Computed values

Compound & Symmetry & Case & Method & Remark & Result \\
\hline
BiIrSe & P213 & Ir vacancy, in the growth that favours it most & r2SCAN with HSE06 band edges & further charges may be stable & formation energy with Fermi level in mid gap 1.97 eV \\
rock-salt NaBr & Fm-3m & (210) surface, ending in half a plane of NaBr over NaBr & r2SCAN+rVV10 & - & outer atoms move out from slab middle (Na) -0.13 Å; outer atoms move out from slab middle (Br) 0.07 Å \\